Computed values

pristine (100) surface of TiN, reaction [C6H6N]* + ZrCl4 → Cl* + [C6H6N]ZrCl3 at a full inhibitor layer of aniline (bound by aniline → C6H6N* + ½ H2; 4.5 per nm²), less one molecule per cell,, 1.78 nm² cell by optB88-vdW//r²SCAN+rVV10 (remark: not checked against measurements; in the adsorbed product the ligand only bridges to the surface; its electronic state is in doubt) -> ΔE, separated reactants → adsorbed products -1.18 eV
a-HfO2 with 6.7 F/nm², reaction [C4H9S]* + MoO2Cl2 → Cl* + [C4H9S]MoO2Cl at a full inhibitor layer of butanethiol (bound by BuSH + F* → C4H9S* + HF; 4.2 per nm²), less one molecule per cell,, 1.19 nm² cell by ωB97M-V//r²SCAN+rVV10 (remark: not checked against measurements; one patch of a glass that a learned potential made; other bonds change too; the slab has a lower form) -> ΔE, separated reactants → adsorbed products -0.97 eV, overall energy change of reaction from isolated reactants to isolated products 0.44 eV
bare Cu(100), reaction HfCl4 → HfCl3* + Cl* at a full inhibitor layer of butanethiol (bound by BuSH → C4H9S* + ½ H2; 5.9 per nm²), 1.01 nm² cell by rev-vdW-DF2//r²SCAN+rVV10 (remark: not checked against measurements; includes a rearrangement of the surface; the inhibitors move aside, over an unknown barrier) -> ΔE, separated reactants → adsorbed products 1.16 eV
a-SiO2 in the dried state (surface concentration of free OH: 1.4/nm²) with Si sites that are strained and exposed, reaction C6H6N* + H2 → aniline + H* at a full inhibitor layer of aniline (bound by aniline → C6H6N* + H*; 1.4 per nm²), 1.45 nm² cell by HSE06-D3(BJ)//r²SCAN+rVV10 (remark: r2SCAN+rVV10 missed its lab check on layers' densities and losses; one patch of a glass that a learned potential made; the slab has a lower form) -> ΔE, separated reactants → adsorbed products 0.50 eV, overall energy change of reaction from isolated reactants to isolated products 1.15 eV, ΔE_rxn (separated reactants → separated products, surface annealed) 0.94 eV, desorption energy of the gaseous by-product 0.65 eV
hydroxylated monoclinic ZrO2(-111), with 4.5 bridging OH per nm², carrying the product of O-H* + Ru(cymene)(chd) → O-Ru(cymene)(chd·H)*, reaction Ru(cymene)(chd·H)* + H2 → Ru(chd·H)(H2)* + cymene (with the co-reactant's H-H bond parted), 1.33 nm² cell by ωB97M-V//r²SCAN+rVV10 (remark: not checked against measurements) -> overall energy change of reaction from isolated reactants to isolated products 2.00 eV
Si0.5Ge0.5(100)(2×1) at 1 ML Cl coverage (one Cl on each dimer atom), reaction SiH3Cl → SiH3* + Cl* (opening one of the surface's Si-Ge bonds), 1.22 nm² cell by r²SCAN+rVV10 (remark: not checked against measurements; one random arrangement of the alloy) -> ΔE, separated reactants → adsorbed products 1.09 eV
pristine W(110), reaction Hf(NMe2)4 → C8H23HfN4* + H* (by C-H scission; Hf(NMe2)4 = tetrakis(dimethylamido)hafnium) at a full inhibitor layer of pentanenitrile (bound by BuCN → C5H8N* + ½ H2; 2.7 per nm²), 1.48 nm² cell by rev-vdW-DF2//r²SCAN+rVV10 (remark: not checked against measurements; a product has no bond to the surface, and might desorb) -> ΔE, separated reactants → adsorbed products 0.14 eV
pristine Ru(0001), reaction [C6H6N]* + HfCp2Me2 → Me* + [C6H6N]Hf(C5H5)2Me* (HfCp2Me2 = bis(cyclopentadienyl)dimethylhafnium) at a full inhibitor layer of aniline (bound by aniline → C6H6N* + ½ H2; 1.9 per nm²), 1.57 nm² cell by r²SCAN+rVV10 (remark: not checked against measurements) -> ΔE, separated reactants → adsorbed products -1.53 eV
Si(100)-(2×1), with one H on each dimer atom, carrying the product of Ru(chd)(CO)3 → Ru(chd)(CO)2* + CO, reaction RuH(chd)(CO)2* + H2 → RuH2(CO)2(chd·H)*, 1.18 nm² cell by optB88-vdW//r²SCAN+rVV10 (remark: not checked against measurements; other bonds change too) -> ΔE, separated reactants → adsorbed products 0.47 eV
a-MoO3 surface (4.1 OH nm⁻²) representing the native oxide of molybdenum, reaction Hf(NMe2)4 → Hf(NMe2)3* + NMe2* (Hf(NMe2)4 = tetrakis(dimethylamido)hafnium) at a full inhibitor layer of bis(dimethylamino)dimethylsilane (bound by SiMe2(NMe2)2 + H* → SiC4H12N* + C2H7N; 2.0 per nm²), less one molecule per cell,, 1.46 nm² cell by rev-vdW-DF2//r²SCAN+rVV10 (remark: not checked against measurements; in the adsorbed product the ligand only bridges to the surface; one patch of a glass that a learned potential made) -> ΔE, separated reactants → adsorbed products -1.39 eV
disordered RuO2 on Ru(0001) with an OH density of 3.8 nm⁻² (ruthenium native-oxide model), reaction Ru(chd)(CO)3 → Ru(chd)(CO)2* + CO (Ru(chd)(CO)3 = tricarbonyl(1,3-cyclohexadiene)ruthenium), 1.57 nm² cell by rev-vdW-DF2//r²SCAN+rVV10 (remark: not checked against measurements; its electronic state is in doubt; one patch of a glass that a learned potential made; other bonds change too) -> ΔE, separated reactants → adsorbed products -0.06 eV, overall energy change of reaction from isolated reactants to isolated products 0.06 eV, desorption energy of the gaseous by-product 0.12 eV
hydroxylated rutile SnO2(110), with 4.7 terminal OH and 4.7 bridging OH per nm², reaction O-H* + Ru(dmbd)(CO)3 → O-Ru(CO)3(dmbd·H)* (Ru(dmbd)(CO)3 = tricarbonyl(2,3-dimethylbutadiene)ruthenium), 1.29 nm² cell by optB88-vdW//r²SCAN+rVV10 (remark: not checked against measurements; other bonds change too; sensitive to the slab's thickness) -> ΔE, separated reactants → adsorbed products -0.54 eV
amorphous Al2O3 with 7.2 OH/nm², reaction O-[C3H9Si]* + InCp → O-In* + [C3H9Si]C5H5 (InCp = (cyclopentadienyl)indium) at a full inhibitor layer of (dimethylamino)trimethylsilane (bound by SiMe3(NMe2) + H* → SiC3H9* + C2H7N; 2.7 per nm²), 1.11 nm² cell by rev-vdW-DF2//r²SCAN+rVV10 (remark: not checked against measurements; one patch of a glass that a learned potential made; the slab has a lower form) -> ΔE, separated reactants → adsorbed products 1.11 eV, overall energy change of reaction from isolated reactants to isolated products 1.67 eV
wurtzite CoO(0001) with 5.7 bridging OH per nm² (a model of cobalt's native oxide), reaction SiMe2(NMe2)2 → SiMe2(NMe2)* + NMe2* (SiMe2(NMe2)2 = bis(dimethylamino)dimethylsilane), 1.40 nm² cell by r²SCAN+rVV10 (remark: not checked against measurements) -> ΔE, separated reactants → adsorbed products -1.38 eV
amorphous Si3N4 surface with 4.3 NH2 nm⁻² and 4.3 NH nm⁻², reaction N-H* + Ru(tmm)(CO)3 → N-Ru(CO)3(tmm·H)* (Ru(tmm)(CO)3 = tricarbonyl(trimethylenemethane)ruthenium) at a full inhibitor layer of phenol (bound by phenol → C6H5O* + H*; 1.7 per nm²), less one molecule per cell,, 1.16 nm² cell by HSE06-D3(BJ)//r²SCAN+rVV10 (remark: not checked against measurements; its edge-sharing tetrahedra may be unusually reactive; one patch of a glass that a learned potential made; the slab has a lower form) -> ΔE, separated reactants → adsorbed products -0.41 eV
pristine Mo(110), reaction MoF6 → MoF5* + F* at a full inhibitor layer of pyridine (bound by pyridine → C5H4N* + ½ H2; 4.6 per nm²), 1.54 nm² cell by r²SCAN+rVV10 (remark: not checked against measurements) -> ΔE, separated reactants → adsorbed products -1.74 eV
amorphous WO3, OH coverage 4.1 nm⁻² (native WOx model), reaction Mo(NMe2)4 → Mo(NMe2)3* + NMe2* (Mo(NMe2)4 = tetrakis(dimethylamido)molybdenum), 1.46 nm² cell by HSE06-D3(BJ)//r²SCAN+rVV10 (remark: not checked against measurements; its electronic state is in doubt; one patch of a glass that a learned potential made) -> ΔE, separated reactants → adsorbed products -1.69 eV